Rb3MnO3 (P-1) by r²SCAN => average volume per atom 20 Å³/atom
Pb2VMoO6 (P21/c) by r²SCAN+U => average volume per atom 12 Å³/atom
YCuCl4 (Pc) by r²SCAN+D4 => average volume per atom 25 Å³/atom
KTlSe2 (I-4m2) by r²SCAN+rVV10 => average volume per atom 30 Å³/atom
MnO3Cl (Cmc21) by PBE => average volume per atom 24 Å³/atom
ScUO4 (P21/c) by r²SCAN => average volume per atom 14 Å³/atom
BaTaSe3 (P63/mmc) by r²SCAN => average volume per atom 27 Å³/atom
BaB2C6 (P6/mmm) by r²SCAN => average volume per atom 14 Å³/atom
TiFeCoSi (F-43m) by PBE => average volume per atom 12 Å³/atom
SrAl2ThO6 (I4/mmm) by r²SCAN => average volume per atom 11 Å³/atom
Os2TaGa (Fm-3m) by PBE => average volume per atom 15 Å³/atom
NaCuFe2Se3S (Cm) by r²SCAN => average volume per atom 24 Å³/atom